DFT results

We ran GGA-PBEsol on Pd8Mn (space group I4/mmm, no. 139) and found that its electronic DOS in a window of about ±0.2 eV centered on the Fermi energy is 1.408 states/eV per atom, its degree of spin polarisation around EF is 14.68 %, its Voigt–Reuss–Hill shear modulus is 64.45 GPa, its Hill Young's modulus EH is 173.9 GPa, its C11 is 301.1 GPa and its C12 is 105.9 GPa.
We ran SCAN on FeNi6Ge (space group P4/mmm, no. 123) (under uniaxial strain of -0.8% in the [001] direction) and found that its net spin moment is 0.8 μB per atom.
When HfZr2Pt4Ge2Si2 (space group Immm) is calculated with r2SCAN meta-GGA, the B0 is 190 GPa.
We ran GGA-PBEsol on Mn8V3CrIr4 (space group Pm-3m, no. 221) (remark: doubtful) and found that its calculated E_gap is 0.0 eV.